{"compound": "monoclinic HfTi₂O₆", "space_group": "C2/m", "system": "(10-1) slab", "method": "r²SCAN", "valence band maximum below the vacuum level [eV]": 7.22}
{"compound": "monoclinic Ag₈Cd₁₆PtAl₇O₃₂", "space_group": "Cm", "method": "HSE", "computed VBM–CBM gap [eV]": 1.05}
{"compound": "orthorhombic PrPt₂Si", "space_group": "Pnma", "system": "(110) slab", "method": "r²SCAN", "remark": "perhaps lowered by a distortion", "specific surface energy [J/m²]": 1.19}
{"compound": "antiperovskite Sr₃PbO", "space_group": "Pm-3m", "system": "(211) slab", "method": "r2SCAN+rVV10", "specific surface energy [J/m²]": 0.89}
{"compound": "tetragonal Hf₅ZrOs₄", "space_group": "P4/mmm", "system": "(100) slab", "method": "the study of adsorption in HSE06 (starting from r2SCAN's structures)", "remark": "on one of two sides that nearly tie", "hydrogen adsorption energy calculated with the HSE06 hybrid functional [eV]": -1.062}
{"compound": "hexagonal Cr₄₇C₄₈As", "space_group": "P-62m", "method": "r²SCAN", "heat of formation [eV atom⁻¹]": 0.14}
{"compound": "monoclinic Ag₂HgGeSe₂S₂", "space_group": "Pc", "system": "neutral vacant silver site (Va(Ag)), Ag-rich conditions", "method": "r²SCAN", "E_f [eV]": 0.76}
{"compound": "monoclinic Er₂RhGa₃", "space_group": "Cm", "method": "r2SCAN+rVV10", "volume [Å3/atom]": 18.8}